Ga$_2$InSr$_3$Ba$_3$ (P$\bar{6}$2m, #189) by r²SCAN → heat of formation -0.34 eV atom⁻¹
PdRuZr$_2$ (P4/mmm, #123) by r²SCAN → heat of formation -0.64 eV atom⁻¹
RhNi$_6$V (Amm2, #38) by r²SCAN → heat of formation -0.06 eV atom⁻¹
Y2Au3Al4Sn (P-4m2) by r²SCAN → heat of formation -0.68 eV atom⁻¹
Ca2Cu3InGe4 (P-4m2) by r²SCAN → heat of formation -0.36 eV atom⁻¹
ZnPtNb (P6$_3$/mmc, #194) by r²SCAN → heat of formation -0.59 eV atom⁻¹
BiAg$_2$La$_5$ (I4/mcm, #140) by r²SCAN → heat of formation -0.44 eV atom⁻¹
In$_4$Sc (I4/m, #87) by r²SCAN → heat of formation -0.21 eV atom⁻¹
KSbCl$_4$ (C2/c, #15) by r2SCAN+rVV10 → heat of formation -1.50 eV atom⁻¹
Ni$_6$WV (Pmm2, #25) by r²SCAN → heat of formation -0.14 eV atom⁻¹
CuRb$_4$CsP$_2$ (P6$_3$/mmc, #194) by r2SCAN+rVV10 → heat of formation -0.37 eV atom⁻¹
AlZnIr$_2$Mn$_2$Ti$_2$ (P$\bar{4}$m2, #115) by r²SCAN → heat of formation -0.63 eV atom⁻¹